Computed values

[HSE] HfMoNiTi (space group P4mm), neutral vacant nickel site, 32-site supercell, all Δμ = 0 relative to the elemental phases (remark: doubtful: it includes the strain energy of another functional's geometry): defect formation energy = 1.94 eV
[GGA-PBEsol] Y2Sc2GaN5 (space group R3m), C substituting for N (next to 3 Ga and 3 Y), 1 in 15: calculated gap between filled and empty levels = 0.000 eV
[HSE] stannite-type CZGeS, indium substituting for germanium, 1-in-5 replacement (remark: doubtful: it includes the strain energy of another functional's geometry): substitution energy = 0.23 eV
[HSE] MgScY2 (space group P4/mmm), (110)-oriented surface, t_film = 5.0 Å: density of states within about 0.2 eV of the Fermi level = 0.810 states/eV per atom